| Compound | Case | Functional | Remark | Mean bond length of F bound to 1 cation (at the surface) [Å] | Mean Bader charge of F bound to 1 cation (at the surface) [e] | Mean bond length of F bound to 2 cations (at the surface) [Å] | Mean Bader charge of F bound to 2 cations (at the surface) [e] | Mean bond length of F bound to 3 cations (at the surface) [Å] | Mean Bader charge of F bound to 3 cations (at the surface) [e] |
|---|---|---|---|---|---|---|---|---|---|
| slab model of the monoclinic HfO2 (-111) surface (P21/c, free-standing, 5 cation layers) | with 4 × (O replaced by 2 F) on each face per 44 Å² cell | r²SCAN+rVV10 | not checked against measurements | 1.88 | -0.65 | 2.14 | -0.72 | 2.22 | -0.78 |